{"formula": "bare Si(001)-2×1 in a supercell containing four dimers", "case": "reaction Ge2H6(g) → GeH3* + GeH3* (dissociative adsorption; the two halves go to facing atoms of two dimer rows) at whichever two nearby dimer atoms give the lowest path (bare Si and bare Si), slab model with a 1.18 nm² lateral cell", "xc": "RPBE//r2SCAN+rVV10", "remark": "r2SCAN+rVV10 missed its lab check on barriers; a spin crossing wasn't calculated; a state with two lone dangling bonds may have a lower, spin-polarized form", "activation barrier from the adsorbed state [eV]": 0.71, "ΔETS with reactants at infinite separation as reference [eV]": 0.78, "ΔE‡_overall, largest rise from any state to a subsequent one [eV]": 0.78}
{"formula": "amorphous HfO2 surface with an OH density of 6.7 nm⁻²", "case": "reaction ethanedithiol → C2H5S2* + H* (by S-H scission; ethanedithiol = 1,2-ethanedithiol), 1.19 nm² of surface per supercell", "xc": "r2SCAN+rVV10", "remark": "this method missed its lab check on barriers; one patch of a glass that a learned potential made", "Ea from the adsorbed state [eV]": 0.30, "ΔE‡ relative to the separated reactants [eV]": -0.89}
{"formula": "amorphous Si3N4 with 4.3 NH2 and 4.3 NH per nm²", "case": "reaction SiMe3(NHSiMe3) → hmds* + H* (by N-H scission, opening one of the surface's Si-N bonds; SiMe3(NHSiMe3) = hexamethyldisilazane), 1.16 nm² cell", "xc": "rev-vdW-DF2//r2SCAN+rVV10", "remark": "r2SCAN+rVV10 missed its lab check on barriers; its edge-sharing tetrahedra may be unusually reactive; one patch of a glass that a learned potential made; the saddle covers only part of the step; the slab has a lower form", "Ea from the adsorbed state [eV]": 1.95, "ΔE‡ relative to the separated reactants [eV]": 1.21}
{"formula": "amorphous TiO2 surface with an OH density of 4.1 nm⁻²", "case": "reaction O-H* + Hf(MeCp)2Me2 → O-Hf(MeCp)Me2* + MeCpH (Hf(MeCp)2Me2 = dimethylbis(methylcyclopentadienyl)hafnium), 1.46 nm² of surface per supercell", "xc": "rev-vdW-DF2//r2SCAN+rVV10", "remark": "r2SCAN+rVV10 missed its lab check on barriers; one patch of a glass that a learned potential made", "Ea from the adsorbed state [eV]": 1.05, "ΔE‡ relative to the separated reactants [eV]": 0.01}
{"formula": "clean TiN(100) surface", "case": "reaction Mo(cht)(CO)3 → C10H7MoO3* + H* (by C-H scission, on the surface's metal atoms; Mo(cht)(CO)3 = tricarbonyl(cycloheptatriene)molybdenum) at a full inhibitor layer of butylphosphonic acid (bound by BuPO3H2 → PC4H10O3* + ½ H2; 5.6 per nm²), less one molecule per cell,, 1.78 nm² of surface per supercell", "xc": "r2SCAN+rVV10", "remark": "not checked against measurements; from a constrained structure, not a true saddle; its electronic state is in doubt", "Ea from the adsorbed state [eV]": 4.31}
{"formula": "bare C54-TiSi2(001)", "case": "reaction Ru(chd)(CO)3 → C9H7O3Ru* + H* (by C-H scission; Ru(chd)(CO)3 = tricarbonyl(1,3-cyclohexadiene)ruthenium), 1.57 nm² cell", "xc": "r2SCAN+rVV10", "remark": "this method missed its lab check on barriers; includes a rearrangement of the surface; the adsorbed molecule has a nearly broken bond; the slab has a lower form", "Ea from the adsorbed state [eV]": 0.95}
{"formula": "amorphous SiO2 surface with an OH density of 4.1 nm⁻²", "case": "reaction O-H* + (O)2SiCl2* → (O)3SiCl* + HCl (later ligand exchange; following O-H* + SiCl4 → O-SiCl3* + HCl and then O-H* + O-SiCl3* → (O)2SiCl2* + HCl; the grafted Si is bonded to two O of the surface), slab model with a 1.45 nm² lateral cell", "xc": "ωB97M-V//r2SCAN+rVV10", "remark": "r2SCAN+rVV10 missed its lab check on barriers; a higher saddle may lie on the way; may be largely strain; one patch of a glass that a learned potential made", "activation energy Ea [eV]": 2.03, "reverse activation barrier measured from the adsorbed final state [eV]": 1.30}
{"formula": "clean Si(001)-2×1 with one P atom at the nearest top-layer site of the same type, not bonded to the site", "case": "reaction GeH4(g) → GeH3* + H* (dissociative adsorption) at the two atoms of one dimer (bare Si and bare Si), slab model with a 2.36 nm² lateral cell", "xc": "HSE06-D3(BJ)//r2SCAN+rVV10", "remark": "r2SCAN+rVV10 missed its lab check on barriers", "activation barrier from the adsorbed state [eV]": 0.31, "ΔETS with reactants at infinite separation as reference [eV]": -0.18, "reverse activation barrier Ea(rev) [eV]": 2.35}
{"formula": "fluorinated wurtzite ZnO(10-10), with 11.9 F per nm²", "case": "ligand transfer F* + GaCl3 → Cl* + GaFCl2, which hands Cl to a top Zn atom (originally bonded to 4 F and 1 O), 1.34 nm² cell", "xc": "ωB97M-V//r2SCAN+rVV10", "remark": "r2SCAN+rVV10 missed its lab check on barriers; a higher saddle may lie on the way; a lower path may exist; a surface atom is also pulled from its site; the barrier may be largely the molecule's release from another site; the surface is metastable, as it has a lower form", "intrinsic activation energy (relative to the adsorbed reactant) [eV]": 0.80, "saddle-point energy relative to the separated reactants [eV]": -0.44, "reverse reaction barrier with the products still adsorbed [eV]": 0.93}
{"formula": "2×1-reconstructed Si0.5Ge0.5(100) surface, one F per dimer atom", "case": "etch step (*Si)GeF3 + HF(g) → *SiH + GeF4(g) (HF breaking the last Ge-Si back bond; once the site has reacted with 2 F2), 1.22 nm² cell, Ge site starting with 1.70, 1.74 and 1.75 Å bonds to F and one 2.38 Å bond to Si", "xc": "HSE06-D3(BJ)//r2SCAN+rVV10", "remark": "r2SCAN+rVV10 missed its lab check on barriers; one random arrangement of the alloy", "intrinsic activation energy (relative to the adsorbed reactant) [eV]": 2.19, "saddle-point energy relative to the separated reactants [eV]": 1.95, "reverse reaction barrier with the products still adsorbed [eV]": 2.35, "overall barrier height with desorption, max(Ej − Ei) for state j after state i [eV]": 2.19}
{"formula": "Cu(100) with 1.0×10¹⁴ cm⁻² Cl adsorbed on the terrace", "case": "etch step *Cu + *Cl → CuCl(g) (the Cu is an adatom, and takes Cl from the terrace), periodic surface cell, 1.01 nm² in area", "xc": "r2SCAN+rVV10", "remark": "not checked against measurements; a higher saddle may lie on the way", "energy barrier [eV]": 0.23, "reverse reaction barrier with the products still adsorbed [eV]": 0.08, "overall barrier height with desorption, max(Ej − Ei) for state j after state i [eV]": 3.40}
{"formula": "Ru(0001), with a full layer of H in fcc hollows", "case": "reaction HfCp(NMe2)3 → Hf(C5H5)(NMe2)2* + NMe2* (HfCp(NMe2)3 = (cyclopentadienyl)tris(dimethylamido)hafnium), 1.01 nm² cell", "xc": "RPBE//r2SCAN+rVV10", "remark": "r2SCAN+rVV10 missed its lab check on barriers; a lower path may exist; a lower, reacted state exists; crowded by its periodic images", "Ea from the adsorbed state [eV]": 2.91}
{"formula": "α-Al2O3(0001), hydroxylated, 15.3 bridging OH groups/nm²", "case": "reaction O-H* + AlMe2Cl → O-AlMeCl* + CH4 (first ligand exchange), slab model with a 1.37 nm² lateral cell", "xc": "r2SCAN+rVV10", "remark": "this method missed its lab check on barriers", "activation barrier from the adsorbed state [eV]": 0.63, "ΔETS with reactants at infinite separation as reference [eV]": -1.39, "reverse activation barrier measured from the adsorbed final state [eV]": 1.46}
{"formula": "hydroxylated monoclinic ZrO2(-111) facet bearing 4.5 bridging OH groups per square nanometer", "case": "reaction O-H* + hexyne → O-(hexyne·H)* (hexyne = 3-hexyne), 1.33 nm² of surface per supercell", "xc": "r2SCAN+rVV10", "remark": "this method missed its lab check on barriers; a lower path may exist", "Ea from the adsorbed state [eV]": 1.13, "ΔE‡ relative to the separated reactants [eV]": 0.32}
{"formula": "NiAl(110) at a terrace Br density of 1.1 per nm²", "case": "etch step *AlBr + *Br → AlBr2(g) (the Al is an adatom, and takes Br from the terrace), periodic surface cell, 0.92 nm² in area", "xc": "r2SCAN+rVV10", "remark": "not checked against measurements; a higher saddle may lie on the way", "energy barrier [eV]": 0.18, "reverse reaction barrier with the products still adsorbed [eV]": 0.29}
{"formula": "stepped (000-1) surface of 4H-SiC (bilayer step height), all other surface sites capped by H", "case": "reaction SiH2(g) + CH3* → CH2(SiH3)* (insertion in a surface bond) at a surface Si atom at a step's edge, with an H-terminated Si neighbour, 2.62 nm² supercell", "xc": "ωB97M-V//r2SCAN+rVV10", "remark": "not checked against measurements", "activation barrier from the adsorbed state [eV]": 1.21, "reverse activation barrier Ea(rev) [eV]": 3.20}